DFT results

compound & symmetry & method & theoretical E$_{g}$ (direct) [eV] \\
\hline
GaAlAs$_{2}$ & P3m1, no. 156 & QSGW & 2.104 \\